Computed values

rVV10 gives C18H10Cl2O2S2 in P-1 (-0.75% uniaxial strain along [100]) a strain energy of 0.075 meV/atom and a uniaxial tensile stress (negative in compression) of -0.113 GPa.
PET-OMat-S+D3(BJ) (machine-learned potential) predicts that C4H9N in P21/c, No. 14 (strained +6.75% in shear between [100] and [010]) has a strain energy of 0.804 meV/atom and a shear stress component of 0.390 GPa.
PBEsol predicts that cristobalite-type germanium dioxide in P41212, No. 92 (uniaxially strained by -0.8% along [110]) has a strain energy of 0.076 meV/atom and a uniaxial tensile stress (negative in compression) of -0.236 GPa.
PET-MAD-S 1.6+D3(BJ) (machine-learned potential) predicts that ScHSSe in Cmc21, No. 36 (+3% (010) biaxial strain) has a strain energy of 12.30 meV/atom and a mean in-plane stress (negative in compression) of 2.941 GPa.